First-principles data

Formula & Space group & System & Theory & Result \\
\hline
Co$_4$CuFeSc$_2$C$_2$ & I4/mmm & - & SevenNet-l3i5 (machine-learned potential) & shear modulus (Hill average) 64.60 GPa; Young's modulus (Hill average) 170.5 GPa; highest zone-centre vibration of the computed cell 626.4 cm⁻¹; Poisson's ratio (Hill average) 0.320; longitudinal speed of sound in a polycrystal 5.952 km/s; transverse speed of sound in a polycrystal 3.066 km/s \\
GaNi$_2$Cu$_2$Zr & Imm2 & (001) plane strained biaxially by -1% & r2SCAN & volume 13.1 Å³/atom \\